LDA predicts that Zr2Ti2NbN5 [C2/m] has a calculated band gap Eg of 0.00 eV.